{"formula": "W(110) (clean surface)", "case": "surface W atom (bonded to 10 W, and to N of the adsorbate; 0.1 Å above the adsorbate-free surface's top heavy atom; one of 4 alike) beside the adsorbed product of the step Ti(NMe2)4 → Ti(NMe2)3* + NMe2*, at a coverage of 0.88/nm²", "xc": "PBEsol ΔSCF on r2SCAN+rVV10 geometries", "remark": "its lab check passed, but had no case like this; the product may have lower forms", "core-level W 4f7/2 binding energy (from the Fermi level, calibrated to one measured line) [eV]": 31.27, "core-level W 4f7/2 binding-energy shift (relative to the substrate's own line) [eV]": -0.12}